Computed values

Within r2SCAN, In3AlSe6 in R3 (-1.5% biaxial strain in the (0001) plane) is found to have a lowest optical phonon frequency at Γ (imaginary shown as negative) of 52.69 cm-1.

La2ZnSi in Pmc21 was studied in PBEsol, where its lowest optical phonon frequency at Γ (imaginary shown as negative) equals 51.97 cm-1.

Within r2SCAN, monoclinic HfO₂ in P2₁/c, No. 14 is found to have a lowest optical phonon frequency at Γ (imaginary shown as negative) of 116.1 cm-1, a lattice thermal conductivity at 300 K, averaged over x, y and z of 12.80 W/m·K and an orientation-averaged phonon thermal conductivity at 300 K for isotopically pure material of 12.85 W/m·K. Measurements on it find a thermal conductivity of 1.14 W/(m K) (monoclinic).

Within PET-OMAD-S (machine-learned potential), Ge4 Ti1 V1 in F222, No. 22 is found to have a lowest optical phonon frequency at Γ (imaginary shown as negative) of 103.0 cm-1.